Computed values

Compound, Space group, Method, Result
Fe₃GaGe₂, "P6/mmm, hexagonal", r2SCAN, rms displacement along one axis at 298 K (Fe) 0.063 Å; rms displacement along one axis at 298 K (Ga) 0.081 Å; rms displacement along one axis at 298 K (Ge) 0.077 Å
bixbyite-type promethium oxide, -, r2SCAN, rms displacement along one axis at 298 K (Pm) 0.066 Å; rms displacement along one axis at 298 K (O) 0.079 Å
lead sesquioxide, "R-3, rhombohedral", r²SCAN+rVV10, rms displacement along one axis at 298 K (Pb) 0.097 Å; rms displacement along one axis at 298 K (O) 0.118 Å
TiRhSn, "Cm, monoclinic", r2SCAN, rms displacement along one axis at 298 K (Ti) 0.074 Å; rms displacement along one axis at 298 K (Rh) 0.070 Å; rms displacement along one axis at 298 K (Sn) 0.073 Å
LiSr₃OsO₆, "R-3c, rhombohedral", r2SCAN, rms displacement along one axis at 298 K (Li) 0.154 Å; rms displacement along one axis at 298 K (Sr) 0.076 Å; rms displacement along one axis at 298 K (Os) 0.058 Å; rms displacement along one axis at 298 K (O) 0.089 Å
Sr3InRhO6, R-3c, r2SCAN, rms displacement along one axis at 298 K (Sr) 0.075 Å; rms displacement along one axis at 298 K (In) 0.066 Å; rms displacement along one axis at 298 K (Rh) 0.055 Å; rms displacement along one axis at 298 K (O) 0.080 Å
Na₂LiIrO₄, "P2/m, monoclinic", r2SCAN, rms displacement along one axis at 298 K (Na) 0.096 Å; rms displacement along one axis at 298 K (Li) 0.122 Å; rms displacement along one axis at 298 K (Ir) 0.057 Å; rms displacement along one axis at 298 K (O) 0.077 Å
GdPd₂Si₂, "I4/mmm, tetragonal", r2SCAN, rms displacement along one axis at 298 K (Gd) 0.076 Å; rms displacement along one axis at 298 K (Pd) 0.080 Å; rms displacement along one axis at 298 K (Si) 0.077 Å
ZnWN₂, "P6₃mc, hexagonal", r2SCAN, rms displacement along one axis at 298 K (Zn) 0.081 Å; rms displacement along one axis at 298 K (W) 0.040 Å; rms displacement along one axis at 298 K (N) 0.058 Å
Sr₆AlRu₂O₁₂, "C2/m, monoclinic", r2SCAN, rms displacement along one axis at 298 K (Sr) 0.077 Å; rms displacement along one axis at 298 K (Al) 0.063 Å; rms displacement along one axis at 298 K (Ru) 0.053 Å; rms displacement along one axis at 298 K (O) 0.087 Å
CoGaTeO₆, "P4₂nm, tetragonal", r²SCAN+U, rms displacement along one axis at 298 K (Co) 0.047 Å; rms displacement along one axis at 298 K (Ga) 0.056 Å; rms displacement along one axis at 298 K (Te) 0.045 Å; rms displacement along one axis at 298 K (O) 0.067 Å
Na2Ti3O7, P21/m, r2SCAN, rms displacement along one axis at 298 K (Na) 0.166 Å; rms displacement along one axis at 298 K (Ti) 0.071 Å; rms displacement along one axis at 298 K (O) 0.090 Å
GdPdBi, "F-43m, cubic", r²SCAN+rVV10, rms displacement along one axis at 298 K (Gd) 0.079 Å; rms displacement along one axis at 298 K (Pd) 0.091 Å; rms displacement along one axis at 298 K (Bi) 0.078 Å
ScIr3Si7, R-3c, r2SCAN, rms displacement along one axis at 298 K (Sc) 0.087 Å; rms displacement along one axis at 298 K (Ir) 0.049 Å; rms displacement along one axis at 298 K (Si) 0.067 Å
NiAuF₆, "R-3, rhombohedral", r²SCAN+U, rms displacement along one axis at 298 K (Ni) 0.088 Å; rms displacement along one axis at 298 K (Au) 0.081 Å; rms displacement along one axis at 298 K (F) 0.116 Å
UB₄O₈, "C2/c, monoclinic", r²SCAN+U, rms displacement along one axis at 298 K (U) 0.058 Å; rms displacement along one axis at 298 K (B) 0.059 Å; rms displacement along one axis at 298 K (O) 0.065 Å
alpha-Na2S2, P-62m, r2SCAN, rms displacement along one axis at 298 K (Na) 0.140 Å; rms displacement along one axis at 298 K (S) 0.129 Å
MnFe₃Te₄, "Cm, monoclinic", r2SCAN, rms displacement along one axis at 298 K (Mn) 0.115 Å; rms displacement along one axis at 298 K (Fe) 0.129 Å; rms displacement along one axis at 298 K (Te) 0.122 Å
La₂MgZrO₆, "P2₁/c, monoclinic", r2SCAN, rms displacement along one axis at 298 K (La) 0.074 Å; rms displacement along one axis at 298 K (Mg) 0.070 Å; rms displacement along one axis at 298 K (Zr) 0.061 Å; rms displacement along one axis at 298 K (O) 0.085 Å
CsNaS, P4/nmm, r²SCAN+rVV10, rms displacement along one axis at 298 K (Cs) 0.149 Å; rms displacement along one axis at 298 K (Na) 0.135 Å; rms displacement along one axis at 298 K (S) 0.124 Å
Zn2SnSiN4, Pmn21, r2SCAN, rms displacement along one axis at 298 K (Zn) 0.070 Å; rms displacement along one axis at 298 K (Sn) 0.059 Å; rms displacement along one axis at 298 K (Si) 0.055 Å; rms displacement along one axis at 298 K (N) 0.065 Å
Fe2As, P4/nmm, r2SCAN, rms displacement along one axis at 298 K (Fe) 0.093 Å; rms displacement along one axis at 298 K (As) 0.084 Å
MgGa2Se4, R-3m, r²SCAN+rVV10, rms displacement along one axis at 298 K (Mg) 0.135 Å; rms displacement along one axis at 298 K (Ga) 0.114 Å; rms displacement along one axis at 298 K (Se) 0.116 Å
half-Heusler LiCdAs, F-43m, r2SCAN, rms displacement along one axis at 298 K (Li) 0.144 Å; rms displacement along one axis at 298 K (Cd) 0.111 Å; rms displacement along one axis at 298 K (As) 0.094 Å